Simulation summary

| compound | symmetry | functional | remark | net magnetic moment μ [μ_B/atom] |
|---|---|---|---|---|
| Mo4V2N7 | P6_3mc | DFT-r2SCAN | - | 0.00 |
| Pt2CoB2 | R-3m | DFT-r2SCAN | - | 0.00 |
| Cu2InSn | P4/mmm | DFT-r2SCAN | - | 0.00 |
| Na3As (trisodium arsenide) | Fm-3m | r2SCAN+rVV10 | - | 0.00 |
| Al8AgY23O48 | P1 | DFT-r2SCAN | - | 0.00 |
| Pd2MnIn | Fm-3m | DFT-r2SCAN | the magnetic order is undecided | 1.11 |
| CuBaSeF | P4/nmm | DFT-HSE06 | - | 0.00 |
| Sn20Cu19I | R-3m | r2SCAN+rVV10 | - | 0.00 |
| CuN2PF6 | P2_13 | r2SCAN+rVV10 | - | 0.00 |
| Ba2CaTi3O9 | P3m1 | DFT-HSE06 | - | 0.00 |
| ScAuGe | F-43m | DFT-r2SCAN | - | 0.00 |
| Hf12C8As3 | P6_3/mcm | DFT-r2SCAN | - | 0.00 |